Simulation summary

chalcopyrite MgSnAs2 [I-42d, no. 122], missing Mg atom (VMg), at the defect's most favorable μ limit by r2SCAN+rVV10 with HSE06 band edges (remark: further charges may be stable) → formation energy at the VBM for charge state +2 1.50 eV, formation energy at the VBM for charge state +1 1.81 eV, formation energy at the VBM for charge state 0 2.26 eV, formation energy at the VBM for charge state -1 2.82 eV, formation energy at the VBM for charge state -2 3.28 eV
CaMgSi2O6 [C2/c, no. 15], N at the O position (NO), Wyckoff site 8f, x = 0.15, y = 0.49, z = 0.43, optimal growth conditions for forming this defect by r2SCAN with HSE06 band edges → formation energy at the VBM for charge state +1 0.74 eV, formation energy at the VBM for charge state 0 2.12 eV, formation energy at the VBM for charge state -1 4.98 eV